Q: What does r²SCAN give for Ti substituting for Sc at the Σ5 (310)[001] symmetric tilt grain boundary in L12 Al3Sc (substituting for Sc 0.4 Å from the boundary plane, one solute atom per 1.06 nm²) (remark: not checked against measurements)?
A: The ΔE_seg from a substitutional site in bulk Al3Sc (negative = attractive) is 0.41 eV.